Simulation summary

Crystal	System	Functional	Remark	Result
Al-doped tetragonal (P42/nmc) HfO₂ with Al on 6.25% of cation sites and compensating vacancies on 1.56% of O sites	film constrained in plane to the (001) net of the polar phase, biaxially strained by +2%, own lowest-energy orientation, alloy modeled by one Hf₃₀Al₂O₆₃ SQS	DFT-PBEsol	the same calculation in r2SCAN+rVV10 missed its lab check; the tetragonal cell is distorted, and is tetragonal only on average	mean static k value at fixed strain 31.7; out-of-plane static dielectric constant (constant strain, c axis in plane) 36.5; lowest principal static κ at fixed strain 20.5; intermediate principal clamped static permittivity ε^S 36.6; largest principal static dielectric constant at fixed strain 38.1
tetragonal (P42/nmc) ZrO2 with Ce on 12.5% of the cation sites	clamped to the polar phase's (001) plane at +2% biaxial strain, in its own lowest orientation, one quasi-random Zr28Ce4O64 cell	r²SCAN+rVV10	this method missed its lab check; the tetragonal cell is distorted, and is tetragonal only on average	mean static k value at fixed strain 21.0; out-of-plane static dielectric constant (constant strain, c axis in plane) 22.6; lowest principal static κ at fixed strain 16.8; intermediate principal clamped static permittivity ε^S 23.0; largest principal static dielectric constant at fixed strain 23.4
polar orthorhombic (Pca21) ZrO2 with Y on 12.5% of the cation sites, Ti on 6.25% of the cation sites and compensating vacancies on 3.12% of the O sites	stress-free, one quasi-random Zr26Y4Ti2O62 cell	DFT-HSE06	the polar phase is strongly distorted	mean static k value at fixed strain 26.7; static dielectric constant for E ∥ a (long axis), clamped cell 22.2; static dielectric constant along b at fixed strain 27.4; static dielectric constant along the polar c axis at fixed strain 30.5
polar Pca2₁ HfO₂ containing Mg on 6.25% of cation sites together with compensating O-site vacancies on 3.12% of O sites	cell and ions relaxed to zero stress, single Hf₃₀Mg₂O₆₂ SQS cell	r²SCAN+rVV10	-	mean static k value at fixed strain 20.6; static dielectric constant for E ∥ a (long axis), clamped cell 18.2; static dielectric constant along b at fixed strain 21.4; static dielectric constant along the polar c axis at fixed strain 22.1
polar orthorhombic ZrO₂ (space group Pca2_1) with 6.25% of the cations replaced by La and 6.25% by Nb	(001) film, +2% epitaxial strain, one Zr₂₈La₂Nb₂O₆₄ SQS supercell	DFT-r2SCAN	not checked against measurements	mean static k value at fixed strain 33.3; static relative permittivity ε_r along the film normal at constant strain 38.0; ε_∞ (mean) 5.03; static dielectric constant for E ∥ a (long axis), clamped cell 23.0; static dielectric constant along b at fixed strain 38.9; static dielectric constant along the polar c axis at fixed strain 38.0
monoclinic (P21/c) ZrO2 with Al on 12.5% of the cation sites and W on 6.25% of the cation sites	stress-free, one quasi-random Zr26Al4W2O64 cell	r²SCAN+rVV10	-	mean static k value at fixed strain 22.1; lowest principal static κ at fixed strain 16.3; intermediate principal clamped static permittivity ε^S 21.3; largest principal static dielectric constant at fixed strain 28.8
monoclinic (P21/c) HfO2 with Ba on 3.12% of the cation sites and compensating vacancies on 1.56% of the O sites	clamped to the polar phase's (001) plane at -3% biaxial strain, in its own lowest orientation, one quasi-random Hf31BaO63 cell	DFT-r2SCAN	not checked against measurements	mean static k value at fixed strain 16.9; static ε^S_33 in the film frame, long axis along the normal and twofold axis in the plane 15.2; ε_∞ (mean) 4.59; lowest principal static κ at fixed strain 14.5; intermediate principal clamped static permittivity ε^S 17.9; largest principal static dielectric constant at fixed strain 18.4
coherent, periodic (111) multilayer of perovskite-phase SrTiO₃ and SrZrO₃	alternating 3 and 1 cation layers, zero-stress cell, space group P1̄, pseudocubic axes a ≤ b ≤ c, single domain, 0 K, constant strain	DFT (LDA)	the same calculation in r2SCAN+rVV10 missed its lab check; omits the quantum motion that keeps real SrTiO3 non-polar	mean static relative permittivity 159; static dielectric constant perpendicular to the layers 110; static ε_r (E ∥ a) 155; static permittivity in the b direction 186; static dielectric constant along c 134
anatase TiO₂ supercell of 12 formula units with 2 Ti replaced by La and 1 O vacancy	most stable configuration found, cell and ions fully relaxed, P1 symmetry, ideal anatase axes (a ≤ b), single-domain response at fixed strain, T = 0 K	DFT (LDA)	the same calculation in r2SCAN+rVV10 missed its lab check; the anatase cell is partly reconstructed	mean static relative permittivity 25.3; static ε_r (E ∥ a) 28.0; static permittivity in the b direction 26.0; static dielectric constant along c 21.8
Ca/Ta co-substituted rutile TiO₂ (1 Ca and 2 Ta per 8 f.u., each replacing one Ti)	T = 0 K, single domain, strain fixed at the zero-stress geometry, most favorable configuration found, SG Cm, ideal rutile cell axes, a ≤ b	DFT-PBEsol	the same calculation in r2SCAN+rVV10 missed its lab check; the cell is polar, so this may be a frozen ferroelectric's response; undoped rutile TiO2 comes out much too soft	mean static relative permittivity 106; static ε_r (E ∥ a) 113; static permittivity in the b direction 113; static dielectric constant along c 92.7
polar Pca2₁ ZrO₂ containing In on 6.25% of cation sites together with compensating O-site vacancies on 1.56% of O sites	(111) film, -2% epitaxial strain, one Zr₃₀In₂O₆₃ SQS supercell	DFT-PBEsol	not checked against measurements	mean static k value at fixed strain 25.2; static relative permittivity ε_r along the film normal at constant strain 26.4; ε_∞ (mean) 5.46; static dielectric constant for E ∥ a (long axis), clamped cell 21.1; static dielectric constant along b at fixed strain 26.2; static dielectric constant along the polar c axis at fixed strain 28.4
P21/c monoclinic phase of ZrO₂ with Ga dopants at 6.25% of cation sites and charge-neutralizing O vacancies at 1.56% of sites	film constrained in plane to the (001) net of the polar phase, biaxially strained by -3%, own lowest-energy orientation, alloy modeled by one Zr₃₀Ga₂O₆₃ SQS	DFT-PBEsol	not checked against measurements	mean static k value at fixed strain 19.5; static ε^S_33 in the film frame, long axis along the normal and twofold axis in the plane 16.7; ε_∞ (mean) 5.28; lowest principal static κ at fixed strain 16.4; intermediate principal clamped static permittivity ε^S 20.3; largest principal static dielectric constant at fixed strain 21.9
ZrO₂ with the monoclinic P21/c structure and 6.25% cationic substitution by Ti	film constrained in plane to the (001) net of the polar phase, biaxially strained by +3%, own lowest-energy orientation, alloy modeled by one Zr₃₀Ti₂O₆₄ SQS	r²SCAN+rVV10	not checked against measurements	mean static k value at fixed strain 21.5; out-of-plane static dielectric constant at constant strain, long and twofold axes lying in the film plane 24.4; ε_∞ (mean) 4.96; lowest principal static κ at fixed strain 17.4; intermediate principal clamped static permittivity ε^S 22.5; largest principal static dielectric constant at fixed strain 24.7
layered perovskite Sr₃Ti₂O₇ (Ruddlesden-Popper) with 2 La in place of Sr and 2 Al in place of Ti for every 2 formula units	lowest arrangement found, stress-free, space group P21/m, the ideal Ruddlesden-Popper cell's axes a ≤ b, single domain at 0 K and fixed strain	DFT-PBEsol	the same calculation in r2SCAN+rVV10 missed its lab check; its symmetry isn't settled	mean static relative permittivity 30.2; static ε_r (E ∥ a) 35.3; static permittivity in the b direction 35.3; static dielectric constant along c 19.9
SrTiO₃ with the perovskite structure	single-domain (111) film, -0.5% epitaxial strain, P1̄ phase, pseudocubic setting a ≤ b ≤ c, T = 0 K, fixed strain	DFT (LDA)	the same calculation in r2SCAN+rVV10 missed its lab check; functionals disagree over twofold along one direction; functionals disagree on whether it's polar; omits the quantum motion that keeps real SrTiO3 non-polar	mean static relative permittivity 420; static k value in the film thickness direction 408; static ε_r (E ∥ a) 462; static permittivity in the b direction 467; static dielectric constant along c 330
P21/c monoclinic phase of HfO₂ with Sc dopants at 12.5% of cation sites and charge-neutralizing O vacancies at 3.12% of sites	film constrained in plane to the (001) net of the polar phase, biaxially strained by -2%, own lowest-energy orientation, alloy modeled by one Hf₂₈Sc₄O₆₂ SQS	DFT (LDA)	not checked against measurements	mean static k value at fixed strain 16.2; static ε^S_33 in the film frame, long axis along the normal and twofold axis in the plane 14.5; ε_∞ (mean) 4.94; lowest principal static κ at fixed strain 14.2; intermediate principal clamped static permittivity ε^S 17.0; largest principal static dielectric constant at fixed strain 17.5
TiO₂:In,H (rutile, 2 In_Ti + 2 H_i in 8 f.u.)	lowest arrangement found, stress-free, space group Ima2, the ideal rutile cell's axes a ≤ b, single domain at 0 K and fixed strain	r²SCAN+rVV10 with PBEsol's Born charges and ε∞	this method missed its lab check; undoped rutile TiO2 comes out much too soft	mean static relative permittivity 41.7; static ε_r (E ∥ a) 41.6; static permittivity in the b direction 41.6; static dielectric constant along c 42.1
tetragonal (P42/nmc) HfO₂ co-doped with Y on 6.25% and Si on 3.12% of the cation sites, with compensating vacancies on 1.56% of the O sites	cell and ions relaxed to zero stress, single Hf₂₉Y₂SiO₆₃ SQS cell	DFT-r2SCAN	the same calculation in r2SCAN+rVV10 missed its lab check; the tetragonal cell is distorted, and is tetragonal only on average; the atoms moved further after the cell was relaxed, which leaves some stress	mean static k value at fixed strain 33.1; lowest principal static κ at fixed strain 21.6; intermediate principal clamped static permittivity ε^S 35.8; largest principal static dielectric constant at fixed strain 42.0
polar Pca2₁ HfO₂ containing La on 6.25% of cation sites together with compensating O-site vacancies on 1.56% of O sites	(001) film, +2% epitaxial strain, one Hf₃₀La₂O₆₃ SQS supercell	DFT-r2SCAN	not checked against measurements	mean static k value at fixed strain 26.0; static relative permittivity ε_r along the film normal at constant strain 27.0; ε_∞ (mean) 4.65; static dielectric constant for E ∥ a (long axis), clamped cell 21.7; static dielectric constant along b at fixed strain 29.1; static dielectric constant along the polar c axis at fixed strain 27.0
monoclinic (P21/c) Hf0.5Zr0.5O2 with Zn on 3.12% of the cation sites and compensating vacancies on 1.56% of the O sites	stress-free, one quasi-random Zr16Hf15ZnO63 cell	DFT-HSE06	-	mean static k value at fixed strain 18.0; lowest principal static κ at fixed strain 15.4; intermediate principal clamped static permittivity ε^S 18.7; largest principal static dielectric constant at fixed strain 19.9
m-phase Hf₀.₅Zr₀.₅O₂ (P21/c) containing lutetium at 12.5% and tantalum at 12.5% of all cations	cell and ions relaxed to zero stress, single Hf₁₂Zr₁₂Lu₄Ta₄O₆₄ SQS cell	DFT-r2SCAN	-	mean static k value at fixed strain 19.4; lowest principal static κ at fixed strain 15.8; intermediate principal clamped static permittivity ε^S 20.2; largest principal static dielectric constant at fixed strain 22.2
tetragonal (P42/nmc) Hf0.5Zr0.5O2 with Si on 6.25% of the cation sites	clamped to the polar phase's (111) plane at 0% biaxial strain, in its own lowest orientation, one quasi-random Hf15Zr15Si2O64 cell	DFT-PBEsol	the same calculation in r2SCAN+rVV10 missed its lab check; the tetragonal cell is distorted, and is tetragonal only on average	mean static k value at fixed strain 34.9; out-of-plane static permittivity at fixed strain, fourfold axis about 55° from the film normal 35.7; lowest principal static κ at fixed strain 19.5; intermediate principal clamped static permittivity ε^S 41.5; largest principal static dielectric constant at fixed strain 43.8
P21/c monoclinic phase of Hf₀.₅Zr₀.₅O₂ with La dopants at 12.5% of cation sites and charge-neutralizing O vacancies at 3.12% of sites	film constrained in plane to the (111) net of the polar phase, biaxially strained by +2%, own lowest-energy orientation, alloy modeled by one Hf₁₄Zr₁₄La₄O₆₂ SQS	DFT (LDA)	not checked against measurements	mean static k value at fixed strain 20.9; static ε^S_33 in the film frame, long axis at ~55° and twofold axis at ~55° to the film normal, normal within the obtuse monoclinic angle 20.8; ε_∞ (mean) 5.19; lowest principal static κ at fixed strain 18.7; intermediate principal clamped static permittivity ε^S 21.5; largest principal static dielectric constant at fixed strain 22.5
Zr-doped SrTiO₃ perovskite (1 Zr replacing Ti per 4 f.u.)	pseudomorphic (110) film on SrRuO₃, P1 structure, pseudocubic setting a ≤ b, monodomain, 0 K, strain held fixed	DFT-PBEsol	the same calculation in r2SCAN+rVV10 missed its lab check; a very soft mode makes the permittivity uncertain normal to the film; for one orientation of the dopants; the cell is polar, so this may be a frozen ferroelectric's response; omits the quantum motion that keeps real SrTiO3 non-polar	mean static relative permittivity 85.5; static k value in the film thickness direction 110; static ε_r (E ∥ a) 86.6; static permittivity in the b direction 101; static dielectric constant along c 68.9
Zn-doped SrTiO₃ perovskite (1 Zn replacing Sr per 8 f.u.)	stress-free, space group Amm2, pseudocubic axes a ≤ b ≤ c, single domain at 0 K and fixed strain	r²SCAN+rVV10 with PBEsol's Born charges and ε∞	this method missed its lab check; the cell is polar, so this may be a frozen ferroelectric's response; omits the quantum motion that keeps real SrTiO3 non-polar	mean static relative permittivity 91.7; static ε_r (E ∥ a) 180; static permittivity in the b direction 47.5; static dielectric constant along c 47.5
P42/nmc tetragonal modification of HfO₂	0% biaxial strain relative to the polar phase's (101) plane, lowest-energy orientation for this phase	r²SCAN+rVV10	this method missed its lab check; functionals disagree widely	mean static k value at fixed strain 73.3; out-of-plane static permittivity at fixed strain, fourfold axis about 45° from the film normal 61.1; lowest principal static κ at fixed strain 16.7; intermediate principal clamped static permittivity ε^S 97.3; largest principal static dielectric constant at fixed strain 105.8
polar Pca2₁ ZrO₂ containing Zn on 3.12% of cation sites together with compensating O-site vacancies on 1.56% of O sites	cell and ions relaxed to zero stress, single Zr₃₁ZnO₆₃ SQS cell	r²SCAN+rVV10	-	mean static k value at fixed strain 25.1; static dielectric constant for E ∥ a (long axis), clamped cell 21.1; static dielectric constant along b at fixed strain 26.4; static dielectric constant along the polar c axis at fixed strain 27.8
polar orthorhombic ZrO₂ (space group Pca2_1) with 6.25% of the cations replaced by Sc and 3.12% by Mo	cell and ions relaxed to zero stress, single Zr₂₉Sc₂MoO₆₄ SQS cell	DFT (LDA)	-	mean static k value at fixed strain 25.6; static dielectric constant for E ∥ a (long axis), clamped cell 21.8; static dielectric constant along b at fixed strain 27.7; static dielectric constant along the polar c axis at fixed strain 27.2
perovskite SrTiO₃ with 2 Er substituting for Ti and 1 O vacancy per 4 formula units	minimum-energy configuration among those sampled, fully optimized, Pm symmetry, a ≤ b ≤ c in pseudocubic notation, monodomain, clamped-cell response at 0 K	DFT-PBEsol	the same calculation in r2SCAN+rVV10 missed its lab check; omits the quantum motion that keeps real SrTiO3 non-polar	mean static relative permittivity 22.2; static ε_r (E ∥ a) 25.9; static permittivity in the b direction 23.1; static dielectric constant along c 17.5
Be-doped tetragonal (P42/nmc) Hf₀.₅Zr₀.₅O₂ with Be on 3.12% of cation sites and compensating vacancies on 1.56% of O sites	film constrained in plane to the (001) net of the polar phase, biaxially strained by -2%, own lowest-energy orientation, alloy modeled by one Zr₁₆Hf₁₅BeO₆₃ SQS	DFT-PBEsol	the same calculation in r2SCAN+rVV10 missed its lab check	mean static k value at fixed strain 40.5; out-of-plane static dielectric constant (constant strain, c axis in plane) 53.5; lowest principal static κ at fixed strain 20.1; intermediate principal clamped static permittivity ε^S 41.8; largest principal static dielectric constant at fixed strain 59.5
tetragonal (P42/nmc) ZrO2 with Al on 3.12% of the cation sites and Ta on 3.12% of the cation sites	stress-free, one quasi-random Zr30AlTaO64 cell	DFT-r2SCAN	the same calculation in r2SCAN+rVV10 missed its lab check	mean static k value at fixed strain 62.7; lowest principal static κ at fixed strain 18.3; intermediate principal clamped static permittivity ε^S 83.1; largest principal static dielectric constant at fixed strain 86.8
ZrO₂ in the monoclinic P21/c structure, Y content 6.25% of cation sites, oxygen-vacancy content 1.56% compensating and 1.56% uncompensated, per oxygen site	cell and ions relaxed to zero stress, single Zr₃₀Y₂O₆₂ SQS cell	DFT-PBEsol	not checked against measurements	mean static k value at fixed strain 20.3; ε_∞ (mean) 5.43; lowest principal static κ at fixed strain 17.2; intermediate principal clamped static permittivity ε^S 20.8; largest principal static dielectric constant at fixed strain 23.0